{"compound": "orthorhombic O4PdSr2", "space_group": "Cmmm", "method": "WC", "cell volume per atom [Å³/atom]": 16.6}
{"compound": "monoclinic ClHK2O", "space_group": "P2_1/m", "system": "under uniaxial strain of +1% in the [001] direction", "method": "HSE06+BSE", "binding energy of the first direct exciton [eV]": 1.323, "first bright exciton energy EX [eV]": 4.167, "index of refraction n at a wavelength of 589 nm accounting for electron-hole attraction": 1.682}
{"compound": "LaSc2InN4", "space_group": "Pmmm", "method": "DFT (r2SCAN)", "calculated lowest direct band-gap energy E_dir [eV]": 0.639}
{"compound": "monoclinic AuBiO6Sr2", "space_group": "C2/m", "method": "DFT (PBEsol)", "static dielectric constant ε0": 17.3}
{"compound": "wolframite-type gallium orthotantalate", "method": "MACE-MPA-0 (machine-learned potential)", "remark": "without LO-TO splitting", "highest-frequency Γ mode without LO–TO splitting [1/cm]": 796}
{"compound": "Sr2AuP", "space_group": "R-3m", "method": "PBEsol+D3", "remark": "doubtful: it relaxed to a cell whose proportions differ from the given one's by over 8%", "formation energy from the elements [eV per atom]": -0.87}
{"compound": "monoclinic Al2Ga2S7Sr2Te", "space_group": "Cm", "system": "+2.4% uniaxial deformation along [100], cell otherwise fixed", "method": "PET-OMAD-S (machine-learned potential)", "strain energy per atom [meV per atom]": 2.239, "uniaxial stress σ (positive in tension) [GPa]": 1.217}
{"compound": "AlBAs2", "space_group": "P-4m2", "system": "+0.8% uniaxial strain along [001]", "method": "MS2", "cell volume per atom [Å³/atom]": 18.1}
{"compound": "CdSn4SeTe4", "space_group": "I4mm", "method": "hybrid DFT (HSE06)", "electronic DOS in a window of about ±0.2 eV centered on the Fermi energy [states/eV per atom]": 0.050}
{"compound": "monoclinic CdCu2GeSSe3", "space_group": "Cm", "method": "DFT (r2SCAN)", "electron band mass [m0]": 0.06}
{"compound": "tetragonal ordered CdS0.75Se0.25", "space_group": "I4/mmm", "method": "LAK", "calculated lowest direct band-gap energy E_dir [eV]": 1.514}
{"compound": "orthorhombic Al2Ru", "space_group": "Cmcm", "method": "TASK", "electronic DOS in a window of about ±0.2 eV centered on the Fermi energy [states/eV per atom]": 0.302}
{"compound": "trigonal elemental selenium", "space_group": "P3_121", "system": "(0001) plane strained biaxially by -1%", "method": "r²SCAN+D3(BJ)", "remark": "doubtful: two programs disagree under rev-vdW-DF2", "c lattice constant [Å]": 5.045, "mean nearest-neighbor separation [Å]": 2.387, "shortest Se–neighbor distance in the first coordination shell [Å]": 2.387, "longest center-to-vertex distance in the Se coordination polyhedron [Å]": 2.387, "experimental value": "unstrained Se (hexagonal (gray, γ), P3121): a = 4.35, c = 4.96 Å (291 K)"}
{"compound": "tetragonal MgScSi2", "space_group": "P4/mmm", "system": "lattice parameters set to MgScGe2 values", "method": "DFT (PBEsol)", "calculated E_gap [eV]": 0.00}
{"compound": "tetragonal C3Nb2Ta", "space_group": "P4/nmm", "method": "PET-OMat-S (machine-learned potential)", "min. optical phonon freq. at Γ (imag. as negative) [1/cm]": 82.91}
{"compound": "Y4Te3Se3S", "space_group": "C2", "method": "DFT (r2SCAN)", "remark": "doubtful: the cell and its end members may not have kept one structure", "mixing energy relative to Y4Te3S4 and Y4Te3Se4 in the C2/m structure [meV per atom]": 6.653}
{"compound": "ScNi5", "space_group": "F-43m", "system": "+1.6% biaxial strain in the (111) plane, other dimensions held", "method": "DFT (PBEsol)", "electronic DOS in a window of about ±0.2 eV centered on the Fermi energy [states/eV per atom]": 1.510, "strain energy per atom [meV per atom]": 8.093, "average in-plane stress (tensile positive) [GPa]": 6.371}
{"compound": "monoclinic C2N2NiSSe", "space_group": "Cm", "method": "DFT (LDA)", "cell volume per atom [Å³/atom]": 15.3}
{"compound": "tetragonal LaMgRhSi2", "space_group": "I-4m2", "method": "DFT (r2SCAN)", "electronic DOS in a window of about ±0.2 eV centered on the Fermi energy [states/eV per atom]": 0.386, "Drude plasma energy ħω_p along the c axis [eV]": 3.498, "ρ × λ (directional average) [10⁻¹⁶ Ω m²]": 21.01, "ρ0λ within the basal plane [10⁻¹⁶ Ω m²]": 22.18, "c-axis resistivity–mean free path product [10⁻¹⁶ Ω m²]": 19.00}
{"compound": "monoclinic Br6InK2Tl3", "space_group": "C2", "method": "hybrid DFT (HSE06)", "formation energy from the elements [eV per atom]": -1.26}
{"compound": "SnSi3", "space_group": "Cmcm", "system": "-3% biaxial strain in the (001) plane, other dimensions held", "method": "DFT (PBEsol)", "electronic DOS in a window of about ±0.2 eV centered on the Fermi energy [states/eV per atom]": 0.182, "strain energy per atom [meV per atom]": 26.14, "average in-plane stress (tensile positive) [GPa]": -6.320}
{"compound": "orthorhombic CuNiZr4", "space_group": "Cmmm", "method": "DFT (r2SCAN)", "mass density [g/cm^3]": 7.137, "mean nearest-neighbor separation [Å]": 2.819, "lattice parameter a [Å]": 4.540, "unit-cell parameter b [Å]": 11.02, "c lattice constant [Å]": 4.530, "mean distance between the nickel site and the 8 closest atoms [Å]": 2.821}
{"compound": "Cd3ZnSTe3", "space_group": "R3m", "method": "Stillinger-Weber (force field)", "K0 [GPa]": 49}
{"compound": "monoclinic AlCd4InSi2Sr2", "space_group": "C2", "method": "DFT (PBEsol)", "remark": "without LO-TO splitting", "highest-frequency Γ mode without LO–TO splitting [1/cm]": 319}